Calculated properties

When Fe3O2F4 (C2/m) is calculated with r2SCAN+U, the average Bader volume per Fe atom is 8.3 Å3, the average Bader volume per O atom is 13.5 Å3 and the average Bader volume per F atom is 12.6 Å3.